With HISS, we obtain for a Ge DB (back bonds: 2 Ge, 1 O) + Cl near the Al₂O₃/Ge(001) interface (0.2 Å into the Ge from interface 2, the lower (001) face of Ge against Al2O3) (remark: one site in one model; the site was built around H, so may be tight; a lower structure may be missing; not checked against measurements) an energy released on binding a free Cl atom, with the defect in charge state 0 both before and after of 1.98 eV, an energy released on binding a free Cl atom, with the defect in charge state -1 both before and after of 1.20 eV, a Cl detachment energy to a free atom (electron chemical potential at the Ge valence band top, positive if bound) of 1.48 eV, a BE relative to gas-phase atomic Cl (E_F = (E_C + E_V)/2 of Ge, positive = favorable binding) of 1.95 eV and an energy required to remove Cl as a free atom with E_F at the bottom of the Ge conduction band of 1.49 eV.